Computed values

Compound; Space group; Case; Functional; Theoretical Eg (LDA) [eV]
beryllium chromium oxide (BeCrO3); #31; compare: mixture; LDA; 0.00
Ba3NiPd5 intermetallic; #164; compare: mixture; LDA; 0.00